DFT results

## Mg2Cd2P2BrCl (C2), +1% uniaxial strain along [010]
HSE06@PBE results
calculated energy band gap: 2.41 eV

## ordered AlAs0.5P0.5 (P3m1), (10-10) biaxial strain, ε = +1.5%
GW (G0W0@PBE) results
calculated energy band gap: 2.13 eV